DFT results

Q: What does GFN1-xTB (tight binding) give for Al6P2NAs3 in P31m?
A: The bulk modulus is 71 GPa.

Q: What does optB88-vdW give for BiSbBr₆ in R3, #146?
A: The bulk modulus is 13 GPa.

Q: What does PET-OMat-S (machine-learned potential) give for ordered NiGe₀.₂₅Si₀.₇₅ in R3, #146?
A: The bulk modulus is 163 GPa.

Task: estimate the PBEsol result for CoCuAl in I4mm, #107.
Answer: bulk modulus 175 GPa

Task: estimate the PET-OMat-S (machine-learned potential) result for ordered Sn₀.₇₅Si₀.₂₅S₂ in C2, #5.
Answer: bulk modulus 14 GPa

Q: What does PBEsol give for ordered GaP₀.₄As₀.₆ in Imm2, #44?
A: The bulk modulus is 75 GPa.

Task: estimate the Stillinger-Weber (force field) result for ordered Cd₀.₂₅Zn₀.₇₅Se₀.₂₅S₀.₂₅Te₀.₅ in Cm, #8.
Answer: bulk modulus 68 GPa

Task: estimate the PET-MAD-S 1.6 (machine-learned potential) result for Cd2PI in P3m1.
Answer: bulk modulus 25 GPa